{"formula": "CrIrLaO6", "sg": "P-31c, #163", "case": "at 600 kelvin", "xc": "r2SCAN+U", "lattice thermal conductivity (kL) [W/(m·K)]": 2.4, "κ_lat without phonon-isotope scattering [W/(m·K)]": 2.4, "lattice contribution to the thermal conductivity with 100 nm grains [W/(m·K)]": 2.1, "thermal diffusivity due to phonons [mm²/s]": 0.80, "isochoric heat capacity per unit volume [MJ/(m³ K)]": 2.93, "heat-capacity-weighted mean anharmonic linewidth relative to frequency (%)": 3.0}